Simulation summary

[r²SCAN] Ba3Cr2MoO9 (P6_3/mmc): computed lowest direct bandgap = 1.18 eV
[HSE] Ce5Hf2O12 (C2/m): computed lowest direct bandgap = 0.25 eV
[HSE] HoWB4 (Pbam) (remark: 4f levels left out): computed lowest direct bandgap = 0.55 eV
[HSE] manganese tungstate (P2/c): computed lowest direct bandgap = 3.18 eV